Calculated properties

a layer of F atoms adsorbed on the Pd(111) surface (5.0 at./nm² of F) was studied in BEEF-vdW on rescaled rev-vdW-DF2 geometries (remark: the same calculation in rev-vdW-DF2 missed its lab check on pure metals), where its E_ads per F atom vs. gas-phase HF − ½ H2, negative when exothermic equals 0.54 eV.
Within r²SCAN+rVV10 on rescaled rev-vdW-DF2 geometries, an atomic F overlayer on the mixed Ni–Si-terminated (010) facet of NiSi (axes b < a < c, 10.4 F atoms/nm²) (remark: the same calculation in rev-vdW-DF2 missed its lab check on pure metals; metastable, as a structure with a displaced host atom lies lower) is found to have an E_ads per F atom vs. gas-phase HF − ½ H2, negative when exothermic of -1.39 eV.